| Compound | Space group | System | Theory | Computed smallest direct gap [eV] |
|---|---|---|---|---|
| TlCdCsCl6 | P312 | - | r²SCAN50+SOC | 6.524 |
| AlAgO2 | P63/mmc | +0.75% biaxial strain in the (11-20) plane | GAM | 2.049 |
| AsNO | P-4 | - | sX-LDA | 3.170 |
| ScAl3N4 | Pm | +2% biaxial strain in the (100) plane | GLLB-SC | 5.510 |
| MgLa2TiO6 | C2/m | +2.4% uniaxial strain along [001] | DFT-LDA | 3.155 |
| Cd4STe3 | Amm2 | - | evGW0@r²SCAN | 1.137 |
| elpasolite ScKCs2Cl6 | - | - | DFT-LDA | 3.914 |
| MgZn4S3Te2 | Imm2 | - | DD-r²SCANH | 2.543 |
| NbRb2CsSe3Te | Cm | +1% uniaxial strain along [010] | r2SCAN meta-GGA | 2.117 |
| LuNbO4 | P21/c | - | WC | 2.163 |
| Mg3RbCs2H9 | R-3m | - | rev-vdW-DF2 | 3.457 |
| Ba4BiCl5 | Immm | - | r2SCAN meta-GGA | 1.433 |